First-principles data

At the r2SCAN, with independent particles level, V12CoGa3 [Pmmm] shows a 193 nm k value of the film of 2.12, a film refractive index at 193 nm of 1.26 and a thickness for OD 3 at 193 nm of 52 nm.
According to r2SCAN+U with the gap of HSE06, with independent particles, Li2Mn3B3O9 [P1] has a 193 nm k value of the film of 0.26 and a film refractive index at 193 nm of 1.93.
According to r2SCAN with the gap of HSE06, with independent particles, Zr2Ca3O7 [I4/mmm] has a 193 nm k value of the film of 0.49 and a film refractive index at 193 nm of 2.77.
According to r2SCAN, with independent particles, Pt7HoSb2 [I4/mmm] has a 193 nm k value of the film of 1.81, a film refractive index at 193 nm of 1.67 and a thickness for OD 3 at 193 nm of 60 nm.
At the r2SCAN with the gap of HSE06, with independent particles level, ordered MgTe0.25Se0.75 [Pmn2_1] shows a 193 nm k value of the film of 1.84 and a film refractive index at 193 nm of 2.30.
At the r2SCAN, with independent particles level, Al7Ag2Ca3 [R-3m] shows a 193 nm k value of the film of 1.81, a film refractive index at 193 nm of 0.67 and a thickness for OD 3 at 193 nm of 64 nm.
According to r2SCAN+rVV10, with independent particles, ordered InSb0.75As0.25 [P-43m] has a 193 nm k value of the film of 2.15 and a film refractive index at 193 nm of 0.82.
At the r2SCAN with the gap of HSE06, with independent particles level, calcium metagermanate perovskite [Pnma] shows a 193 nm k value of the film of 0.30 and a film refractive index at 193 nm of 2.12.
According to r2SCAN, with independent particles, InNb2Ta [Cmmm] has a 193 nm k value of the film of 2.86, a film refractive index at 193 nm of 1.20 and a thickness for OD 3 at 193 nm of 38 nm.
At the r2SCAN, with independent particles level, Cu4Tm3Si4 [Immm] shows a 193 nm k value of the film of 2.11 and a film refractive index at 193 nm of 1.56.
According to r2SCAN with the gap of HSE06, with independent particles, RhNiLa2O6 [P2_1/c] has a 193 nm k value of the film of 0.87, a film refractive index at 193 nm of 2.11 and a thickness for OD 3 at 193 nm of 120 nm.
According to r2SCAN, with independent particles, Tl4Ti8CN3 [P-3m1] has a 193 nm k value of the film of 2.19, a film refractive index at 193 nm of 1.52 and a thickness for OD 3 at 193 nm of 50 nm.
According to r2SCAN+rVV10, with independent particles, NiHf2As [P2_1/m] has a 193 nm k value of the film of 2.18 and a film refractive index at 193 nm of 2.12.
At the r2SCAN+rVV10 with the gap of HSE06, with independent particles level, ErNaTe2 [R-3m] shows a 193 nm k value of the film of 2.01 and a film refractive index at 193 nm of 2.18.
At the r2SCAN, with independent particles level, Ga9Ag2Ca3 [Immm] shows a 193 nm k value of the film of 1.99, a film refractive index at 193 nm of 0.89 and a thickness for OD 3 at 193 nm of 57 nm.
According to r2SCAN, with independent particles, Al2Y2LiO5S2 [Immm] has a 193 nm k value of the film of 1.26, a film refractive index at 193 nm of 2.50 and a thickness for OD 3 at 193 nm of 82 nm.
According to r2SCAN+rVV10 with the gap of HSE06, with independent particles, ScSb3Te6 [R-3m] has a 193 nm k value of the film of 1.52 and a film refractive index at 193 nm of 1.07.
According to r2SCAN+U with the gap of HSE06, with independent particles, Ni4BaO8 [R-3m] has a 193 nm k value of the film of 1.05 and a film refractive index at 193 nm of 1.33.
According to r2SCAN, with independent particles, La2BC [C2/m] has a 193 nm k value of the film of 1.52, a film refractive index at 193 nm of 1.34 and a thickness for OD 3 at 193 nm of 72 nm.
According to r2SCAN+U with the gap of HSE06, with independent particles, K2Mn3H4P4O12 [R-3m] has a 193 nm k value of the film of 0.02 and a film refractive index at 193 nm of 1.92.
At the r2SCAN, with independent particles level, Ti2WTc [Fm-3m] shows a 193 nm k value of the film of 2.79, a film refractive index at 193 nm of 1.03 and a thickness for OD 3 at 193 nm of 40 nm.
According to r2SCAN, with independent particles, InCo2Y [Pmma] has a 193 nm k value of the film of 1.84, a film refractive index at 193 nm of 1.24 and a thickness for OD 3 at 193 nm of 60 nm.
According to r2SCAN+rVV10 with the gap of HSE06, with independent particles, USe2Br2 [P-1] has a 193 nm k value of the film of 0.85 and a film refractive index at 193 nm of 2.54.
According to r2SCAN, with independent particles, cubic Laves phase terbium dialuminide has a 193 nm k value of the film of 2.37 and a film refractive index at 193 nm of 0.77.